First-principles data

monoclinic ordered MoS0.25Te1.75 (Pm), shear strain of +2.4% between the [100] and [001] directions
functional: rev-vdW-DF2
average nearest-neighbor distance: 2.650 Å
minimum first-shell distance around Te: 2.717 Å
first-shell Te bond distance (max.): 2.758 Å

hexagonal V3As2Se3 (P-62m), shear strain of +4.5% between the [0001] and [1-100] directions
functional: GGA-PBEsol
remark: not the ground state
average nearest-neighbor distance: 2.472 Å
minimum first-shell distance around V: 2.419 Å
first-shell V bond distance (max.): 2.740 Å